Calculated properties

B<sub>3</sub>Fe (P6<sub>3</sub>/mmc, No. 194)
functional: DFT-r2SCAN
largest atomic moment: 2.07 μB
magnetisation: 0.79 T
size of the spin polarisation at Fermi level: 36 %
lead of parallel spins over the best other order: 14 meV per magnetic atom

AgF<sub>8</sub>Pb<sub>3</sub> (P4/mbm, No. 127)
functional: HSE06+D3
largest atomic moment: 0.61 μB
magnetisation: 0.00 T
lead of parallel spins over the best other order: -1 meV per magnetic atom

U3Pt4 (R-3)
functional: DFT-r2SCAN
largest atomic moment: 2.22 μB
magnetisation: 0.61 T
size of the spin polarisation at Fermi level: 48 %
lead of parallel spins over the best other order: 12 meV per magnetic atom

AuNb7S16 (P2/c)
functional: r2SCAN+rVV10
remark: the magnetic order is undecided
largest atomic moment: 0.40 μB
magnetisation: 0.00 T
size of the spin polarisation at Fermi level: 0.00 %
lead of parallel spins over the best other order: -2 meV per magnetic atom

Co<sub>4</sub>CsCu<sub>3</sub>Mn<sub>2</sub>O<sub>12</sub> (C2/m, No. 12)
functional: r2SCAN+U
remark: the magnetic order is undecided
largest atomic moment: 2.63 μB
magnetisation: 0.26 T
lead of parallel spins over the best other order: 0.0 meV per magnetic atom

FeNiGa4 (P4/mmm)
functional: r2SCAN+rVV10
largest atomic moment: 1.99 μB
magnetisation: 0.00 T
size of the spin polarisation at Fermi level: 0.00 %
lead of parallel spins over the best other order: -216 meV per magnetic atom

N<sub>3</sub>NaU<sub>2</sub> (P6<sub>3</sub>/mmc, No. 194)
functional: DFT-r2SCAN
largest atomic moment: 1.14 μB
magnetisation: 0.00 T
lead of parallel spins over the best other order: -15 meV per magnetic atom

Fe<sub>10</sub>Mo<sub>2</sub>Nd (Immm, No. 71)
functional: DFT-r2SCAN
remark: 4f moments left out
largest atomic moment: 2.96 μB
magnetisation: 1.50 T
size of the spin polarisation at Fermi level: 28 %
lead of parallel spins over the best other order: 110 meV per magnetic atom
experimental value: Fe10Mo2Nd (ThMn12 type, I4/mmm): saturation moment per atom = 1.26 μB (4.2 K)

GdO<sub>28</sub>Si<sub>8</sub>Y<sub>7</sub> (P1, No. 1)
functional: PBE0
remark: the magnetic order is undecided
largest atomic moment: 6.86 μB
magnetisation: 0.14 T

CrF<sub>8</sub>Fe<sub>7</sub>Mg<sub>4</sub>O<sub>32</sub>S<sub>8</sub> (P-1, No. 2)
functional: r2SCAN+U
largest atomic moment: 3.50 μB
magnetisation: 0.00 T
lead of parallel spins over the best other order: -7 meV per magnetic atom

Ge<sub>7</sub>Ru<sub>13</sub>Ti<sub>8</sub> (R3m, No. 160)
functional: DFT-r2SCAN
remark: the magnetic order is undecided
largest atomic moment: 1.12 μB
magnetisation: 0.06 T
size of the spin polarisation at Fermi level: 86 %
lead of parallel spins over the best other order: 1 meV per magnetic atom

Ba<sub>3</sub>Cu<sub>3</sub>InO<sub>12</sub>Sc<sub>3</sub> (I222, No. 23)
functional: r2SCAN+U
remark: the magnetic order is undecided
largest atomic moment: 0.62 μB
magnetisation: 0.12 T
lead of parallel spins over the best other order: 0.0 meV per magnetic atom